compound  space group  functional  result
KThMg2P2N  No. 129  r2SCAN+rVV10  formation energy per atom -1.19 eV atom⁻¹
Al2CS  No. 115  RPA on RPBE's orbitals, for r2SCAN's lowest face  RPA surface energy 1.42 J/m2